First-principles data

The reaction H2(g) + Cl* → H* + HCl(g) (exchange with a surface group; the two bonds swap partners) at a surface Si atom on Cl-terminated Si(001)-(2×1) (2.36 nm² cell) was studied in r²SCAN+rVV10, where its ΔE$_{ZPE}$ of the intrinsic activation barrier (adsorbed state → TS) equals 0.05 eV, its zero-point energy correction to the transition-state energy relative to the separated reactants equals 0.08 eV, its ZPE shift of the initial-state adsorption energy (before reaction) equals 0.03 eV and its zero-point energy correction to the reaction energy from the separated reactants to the separated products equals 0.08 eV.